Computed values

According to DFT-r2SCAN, a neutral P vacancy in In2NP (space group R3m) (28-atom cell, from the pure elements) has an E_f of 0.68 eV.